First-principles data

Task: estimate the r2SCAN+rVV10 result for a (010)-oriented NbAl surface (#65) (12.9 Å film).
Answer: work function Φ 4.2 eV

Q: What does GGA-PBEsol give for PbSiGe18 (#6)?
A: The average nearest-neighbor distance around Si (CN = 4) is 2.410 Å and the average nearest-neighbor distance around Pb (CN = 4) is 2.644 Å.

Q: What does MACE-MPA-0 (machine-learned potential) give for a Ta_i (q = 0) center in LaYTa2O8 (#3) (24-atom cell, from the pure elements)?
A: The formation enthalpy is 5.3 eV.

Q: What does SevenNet-l3i5+D3(BJ) (machine-learned potential) give for a V_Y (q = 0) center (site 1 of 2) in cubic yttrium(III) oxide (#206) (40-atom cell, Y-rich)?
A: The formation enthalpy is 14.1 eV.

Q: What does LDA give for Cd4ZnS3Se2 (#44)?
A: The direction-averaged hole mass m_h (harmonic mean) is 0.211 m_0, the Voigt–Reuss–Hill shear modulus is 20.12 GPa, the VRH Young's modulus is 54.61 GPa, the VRH Poisson's ratio is 0.357 and the polycrystalline P-wave velocity is 4.143 km s⁻¹.

Task: estimate the WC result for Mg3SnSe4 (Pm-3m).
Answer: shear sound speed (polycrystalline) 2.830 km s⁻¹ and elastic-constant Debye temperature T_D 330.3 K

Task: estimate the GGA-PBEsol result for an atomically thin sheet of In2SeS (under -1.2% of biaxial strain in its plane).
Answer: a-axis lattice constant 3.861 Å and thickness excluding van der Waals radii 5.311 Å

Q: What does SevenNet-0 (machine-learned potential) give for a Cu_i (q = 0) center in copper (#225) (27-atom cell, from the pure elements)?
A: The formation enthalpy is 4.0 eV.